| formula | symmetry | theory | result |
|---|---|---|---|
| Ta6NiAu | Pm-3 | r2SCAN | number of electrons in occupied 5d states per Ta atom 4.1; mean energy of the filled tantalum 5d states measured from the Fermi level -2.42 eV; number of electrons in occupied 3d states per Ni atom 8.7; mean energy of the filled nickel 3d states measured from the Fermi level -2.32 eV; number of electrons in occupied 5d states per Au atom 9.3; mean energy of the filled gold 5d states measured from the Fermi level -6.33 eV |
| Sn2O(PO4)2 | Pnma | r2SCAN | number of electrons in occupied 2p states per O atom 5.0; mean energy of the filled oxygen 2p states measured from the valence band edge -2.88 eV |
| tetragonal Au$_2$IrY$_3$ | P4/mmm | r2SCAN | number of electrons in occupied 4d states per Y atom 2.1; mean energy of the filled yttrium 4d states measured from the Fermi level -2.71 eV; number of electrons in occupied 5d states per Ir atom 8.1; mean energy of the filled iridium 5d states measured from the Fermi level -2.47 eV; number of electrons in occupied 5d states per Au atom 9.6; mean energy of the filled gold 5d states measured from the Fermi level -5.15 eV |
| monoclinic CTe$_5$Y$_5$ | C2/m | r²SCAN+rVV10 | number of electrons in occupied 4d states per Y atom 2.0; number of electrons in occupied 2p states per C atom 3.4; mean energy of the filled carbon 2p states measured from the Fermi level -2.18 eV; number of electrons in occupied 5s states per Te atom 1.7; mean energy of the filled tellurium 5s states measured from the Fermi level -11.83 eV; number of electrons in occupied 5p states per Te atom 4.6 |
| CeBN2 | P-1 | r2SCAN | number of electrons in occupied 5d states per Ce atom 1.3; mean energy of the filled cerium 5d states measured from the valence band edge -4.54 eV; number of electrons in occupied 4f states per Ce atom 1.2; mean energy of the filled cerium 4f states measured from the valence band edge -0.66 eV; number of electrons in occupied 2p states per B atom 1.2; mean energy of the filled boron 2p states measured from the valence band edge -6.29 eV |
| tetragonal MgPd$_{14}$Pt | P4/mmm | r2SCAN | number of electrons in occupied 4d states per Pd atom 9.3; mean energy of the filled palladium 4d states measured from the Fermi level -2.57 eV; number of electrons in occupied 5d states per Pt atom 8.9; mean energy of the filled platinum 5d states measured from the Fermi level -3.04 eV |
| tetragonal AuBa$_2$Pd$_3$Sn$_4$ | P$\bar{4}$m2 | r2SCAN | number of electrons in occupied 5p states per Ba atom 6.0; mean energy of the filled barium 5p states measured from the Fermi level -13.47 eV; number of electrons in occupied 4d states per Pd atom 9.4; mean energy of the filled palladium 4d states measured from the Fermi level -3.06 eV; number of electrons in occupied 5d states per Au atom 9.7; mean energy of the filled gold 5d states measured from the Fermi level -4.89 eV |
| La8Au2In | C2/m | r2SCAN | number of electrons in occupied 5d states per La atom 2.3; mean energy of the filled lanthanum 5d states measured from the Fermi level -1.20 eV; number of electrons in occupied 4f states per La atom 0.1; mean energy of the filled lanthanum 4f states measured from the Fermi level -1.05 eV; number of electrons in occupied 5d states per Au atom 9.5; mean energy of the filled gold 5d states measured from the Fermi level -5.05 eV |
| Ba6Sr7 | R-3m | r2SCAN | number of electrons in occupied 5p states per Ba atom 6.0; mean energy of the filled barium 5p states measured from the Fermi level -14.92 eV |
| monoclinic Li$_5$NpO$_6$ | C2/m | r2SCAN | number of electrons in occupied 6d states per Np atom 1.8; mean energy of the filled neptunium 6d states measured from the valence band edge -3.65 eV; number of electrons in occupied 5f states per Np atom 3.5; mean energy of the filled neptunium 5f states measured from the valence band edge -2.15 eV; number of electrons in occupied 2p states per O atom 4.8; mean energy of the filled oxygen 2p states measured from the valence band edge -2.17 eV |
| AgAu2SnTe4 | I-42m | r²SCAN+rVV10 | number of electrons in occupied 5p states per Sn atom 2.2; number of electrons in occupied 5s states per Te atom 1.8; mean energy of the filled tellurium 5s states measured from the Fermi level -11.60 eV; number of electrons in occupied 5p states per Te atom 4.4; mean energy of the filled tellurium 5p states measured from the Fermi level -3.06 eV |
| triclinic Cr$_2$O$_{24}$P$_6$Ti$_3$V | P1 | r²SCAN+U | number of electrons in occupied 3p states per P atom 1.0; mean energy of the filled phosphorus 3p states measured from the valence band edge -7.72 eV; number of electrons in occupied 2p states per O atom 5.0; mean energy of the filled oxygen 2p states measured from the valence band edge -5.48 eV |
| orthorhombic ordered BaIn$_{0.5}$Ga$_{0.5}$ | Amm2 | r2SCAN | number of electrons in occupied 4s states per Ga atom 1.4; mean energy of the filled gallium 4s states measured from the Fermi level -5.72 eV; number of electrons in occupied 4p states per Ga atom 2.8; mean energy of the filled gallium 4p states measured from the Fermi level -1.44 eV |
| trigonal KS$_6$TaU | P312 | r²SCAN+rVV10 | number of electrons in occupied 3p states per K atom 6.0; mean energy of the filled potassium 3p states measured from the valence band edge -12.64 eV; number of electrons in occupied 6d states per U atom 2.9; number of electrons in occupied 5f states per U atom 2.8; mean energy of the filled uranium 5f states measured from the valence band edge -1.09 eV; number of electrons in occupied 5d states per Ta atom 3.5 |
| Ca7RhN6 | Ibam | r2SCAN | number of electrons in occupied 4d states per Rh atom 7.3; mean energy of the filled rhodium 4d states measured from the valence band edge -3.78 eV; number of electrons in occupied 2p states per N atom 4.6; mean energy of the filled nitrogen 2p states measured from the valence band edge -2.03 eV |
| SrCa2SnO | P4/mmm | r2SCAN | number of electrons in occupied 5s states per Sn atom 1.7; mean energy of the filled tin 5s states measured from the Fermi level -7.15 eV; number of electrons in occupied 5p states per Sn atom 4.5; mean energy of the filled tin 5p states measured from the Fermi level -1.70 eV; number of electrons in occupied 2p states per O atom 5.4; mean energy of the filled oxygen 2p states measured from the Fermi level -4.88 eV |
| LiCrV(PO4)2(OH)2 | P1 | r²SCAN+U | number of electrons in occupied 3d states per Cr atom 4.0; mean energy of the filled chromium 3d states measured from the valence band edge -2.34 eV; number of electrons in occupied 3d states per V atom 2.9; mean energy of the filled vanadium 3d states measured from the valence band edge -3.54 eV; number of electrons in occupied 1s states per H atom 0.3; mean energy of the filled hydrogen 1s states measured from the valence band edge -6.67 eV |
| trigonal Ag$_2$Ba$_3$Sb$_4$Zn$_2$ | P$\bar{3}$m1 | r²SCAN+rVV10 | number of electrons in occupied 5s states per Sb atom 1.8; mean energy of the filled antimony 5s states measured from the Fermi level -9.39 eV; number of electrons in occupied 5p states per Sb atom 4.6; mean energy of the filled antimony 5p states measured from the Fermi level -2.36 eV |
| AgC4NH3I | P-1 | r²SCAN+rVV10 | number of electrons in occupied 1s states per H atom 0.6; mean energy of the filled hydrogen 1s states measured from the valence band edge -6.51 eV; number of electrons in occupied 5p states per I atom 5.5; mean energy of the filled iodine 5p states measured from the valence band edge -1.78 eV |
| orthorhombic ordered Hg$_{0.5}$Zn$_{0.5}$S | Pmn2$_1$ | r2SCAN | number of electrons in occupied 5d states per Hg atom 10; mean energy of the filled mercury 5d states measured from the valence band edge -6.48 eV; number of electrons in occupied 3d states per Zn atom 10; mean energy of the filled zinc 3d states measured from the valence band edge -6.53 eV; number of electrons in occupied 3p states per S atom 5.1; mean energy of the filled sulfur 3p states measured from the valence band edge -2.84 eV |
| Hg2GeO4 | Fddd | r2SCAN | number of electrons in occupied 5d states per Hg atom 9.8; mean energy of the filled mercury 5d states measured from the valence band edge -4.91 eV; number of electrons in occupied 4s states per Ge atom 0.5; mean energy of the filled germanium 4s states measured from the valence band edge -7.04 eV; number of electrons in occupied 4p states per Ge atom 1.0; mean energy of the filled germanium 4p states measured from the valence band edge -3.92 eV |
| tetragonal Ag$_9$BaIn$_4$ | I4/mcm | r2SCAN | number of electrons in occupied 5p states per In atom 2.6; mean energy of the filled indium 5p states measured from the Fermi level -2.67 eV |
| Sr2Eu2SbAsO | #107 | r²SCAN+rVV10 | number of electrons in occupied 2p states per O atom 4.9; mean energy of the filled oxygen 2p states measured from the Fermi level -4.89 eV |
| tetragonal Ca$_2$Ga$_4$Pd$_3$Zn | P$\bar{4}$m2 | r2SCAN | number of electrons in occupied 4d states per Pd atom 9.3; mean energy of the filled palladium 4d states measured from the Fermi level -3.52 eV; number of electrons in occupied 3d states per Zn atom 9.9; mean energy of the filled zinc 3d states measured from the Fermi level -7.59 eV; number of electrons in occupied 4s states per Ga atom 1.3; mean energy of the filled gallium 4s states measured from the Fermi level -6.51 eV |
| LaRhGa2 | P21/m | r2SCAN | number of electrons in occupied 4s states per Ga atom 1.1; mean energy of the filled gallium 4s states measured from the Fermi level -6.68 eV; number of electrons in occupied 4p states per Ga atom 2.0; mean energy of the filled gallium 4p states measured from the Fermi level -2.88 eV |
| monoclinic BiInS$_3$ | P2$_1$/m | r²SCAN+rVV10 | number of electrons in occupied 6s states per Bi atom 1.9; mean energy of the filled bismuth 6s states measured from the valence band edge -9.88 eV; number of electrons in occupied 6p states per Bi atom 2.2; number of electrons in occupied 5s states per In atom 0.9; mean energy of the filled indium 5s states measured from the valence band edge -5.91 eV; number of electrons in occupied 5p states per In atom 1.6 |
| monoclinic AuSSc$_4$Se$_2$ | P2/m | r2SCAN | number of electrons in occupied 3p states per S atom 4.8; mean energy of the filled sulfur 3p states measured from the Fermi level -5.22 eV |
| rhombohedral Al$_2$IrLa | R$\bar{3}$m | r2SCAN | number of electrons in occupied 3p states per Al atom 2.1; mean energy of the filled aluminum 3p states measured from the Fermi level -2.92 eV |
| rhombohedral BiSbSnZn | R3m | r²SCAN+rVV10 | number of electrons in occupied 3d states per Zn atom 10; mean energy of the filled zinc 3d states measured from the Fermi level -7.40 eV; number of electrons in occupied 5s states per Sn atom 1.5; mean energy of the filled tin 5s states measured from the Fermi level -7.94 eV; number of electrons in occupied 5p states per Sn atom 2.4; number of electrons in occupied 6s states per Bi atom 1.8 |
| Mg3Cu8Ga | R3m | r2SCAN | number of electrons in occupied 3d states per Cu atom 9.8; mean energy of the filled copper 3d states measured from the Fermi level -3.15 eV; number of electrons in occupied 4s states per Ga atom 1.5; mean energy of the filled gallium 4s states measured from the Fermi level -6.18 eV; number of electrons in occupied 4p states per Ga atom 3.0; mean energy of the filled gallium 4p states measured from the Fermi level -3.33 eV |
| tetragonal Eu$_5$Si$_3$ | I4/mcm | r2SCAN | number of electrons in occupied 5d states per Eu atom 1.5; mean energy of the filled europium 5d states measured from the Fermi level -1.92 eV; number of electrons in occupied 4f states per Eu atom 6.8; mean energy of the filled europium 4f states measured from the Fermi level -0.36 eV; number of electrons in occupied 3p states per Si atom 3.0; mean energy of the filled silicon 3p states measured from the Fermi level -1.62 eV |
| monoclinic AuKO$_8$S$_2$ | C2/c | r2SCAN | number of electrons in occupied 2p states per O atom 4.8; mean energy of the filled oxygen 2p states measured from the valence band edge -3.20 eV |